First-principles data

| compound | space group | case | functional | remark | result |
|---|---|---|---|---|---|
| bixbyite In2O3 | Ia-3 | Al on In's site, on the In site with 6 O neighbours at a mean 2.19 Å, net spin 1 μB at charge +1 and 0 μB at charge 0, in a metastable form at charge 0 | HISS | such values missed their lab check | luminescence band width at 0 K for capture of an electron by the defect with charge +1 0.58 eV |
| diamond cubic Si | - | N on a lattice site, spin-polarized, total moment 1 μB at charge state 0 and 0 μB at charge state -1 | DFT-HSE06 | such values missed their lab check | PL FWHM (0 K, hole capture, initial charge -1) 0.20 eV |
| α-quartz SiO2 | P3221 | interstitial Na, net spin 1 μB at charge 0 and 0 μB at charge -1, in a metastable form at charge 0 | HISS | one charge is never the lowest (negative U); such values missed their lab check | PL FWHM (0 K, hole capture, initial charge -1) 0.67 eV |
| monoclinic Ga2O3 | - | interstitial Ga, spin-polarized, total moment 0 μB at charge state +3 and 1 μB at charge state +2 | HISS | one charge is never the lowest (negative U); the host also self-traps holes; such values missed their lab check | PL FWHM (0 K, hole capture, initial charge +2) 0.66 eV |
| 4H-SiC | P63mc | Tc on Si's site, on the hexagonal site of Si, net spin 1 μB at charge 0 and 0 μB at charge -1 | HISS | such values missed their lab check | luminescence band width at 0 K for capture of an electron by the defect with charge 0 0.35 eV; PL FWHM (0 K, hole capture, initial charge -1) 0.36 eV |
| monoclinic HfO2 | P21/c | As dopant on an O site, 3-fold Hf-coordinated O site, mean distance 2.08 Å, total magnetic moment 1 μB for q = +2 and 0 μB for q = +1, metastable configuration for q = +1 | DFT-HSE06 | it has rearranged away from the named sites; one charge is never the lowest (negative U); such values missed their lab check | luminescence band width at 0 K for capture of an electron by the defect with charge +2 0.50 eV |
| β-Si3N4 | P63/m | interstitial Si, net spin 0 μB at charge +2 and 1 μB at charge +1 | DFT-r2SCAN | such values missed their lab check | luminescence band width at 0 K for capture of an electron by the defect with charge +2 0.47 eV; PL FWHM (0 K, hole capture, initial charge +1) 0.43 eV |
| monoclinic ZrO2 | - | Te dopant on an O site, at the O site with 4 Zr neighbors (average distance 2.21 Å), spin moment 0 μB in the +4 charge state and 1 μB in the +3 charge state | DFT-r2SCAN | it has rearranged away from the named sites; one charge is never the lowest (negative U); the host also self-traps holes; such values missed their lab check | PL FWHM (0 K, hole capture, initial charge +3) 0.52 eV |